Simulation summary

harmonic transition-state theory on optB88-vdW//rev-vdW-DF2 gives cyclo[CCCH2CH2CCHCH2CH]* → cyclo[CCCH2CHCCHCH2CH]* + H* on Ir(111) (remark: the same calculation in rev-vdW-DF2 missed its lab check on barriers) a log10 of the forward rate coefficient in s⁻¹ at 200 °C of 5.7, a log10 of the forward rate coefficient in s⁻¹ at 300 °C of 7.0, a log10 of the forward rate coefficient in s⁻¹ at 400 °C of 7.9 and a log10 of the reverse rate constant in s⁻¹ at 300 °C, per site at unit coverages of 6.9. harmonic transition-state theory on optB88-vdW//rev-vdW-DF2 gives Mo(C6H6)(CO)3(ads) → Mo(C6H6)(CO)2(ads) + CO(ads) on Mo(110) (remark: the same calculation in rev-vdW-DF2 missed its lab check on barriers; it probably has a faster way to split) a log10 of the forward rate coefficient in s⁻¹ at 200 °C of 8.3, a log10 of the forward rate coefficient in s⁻¹ at 300 °C of 9.1, a log10 of the forward rate coefficient in s⁻¹ at 400 °C of 9.8, a log10 of the reverse rate constant in s⁻¹ at 300 °C, per site at unit coverages of 5.4 and a log10 of the reaction probability per gas-surface collision at 300 °C of 0.0.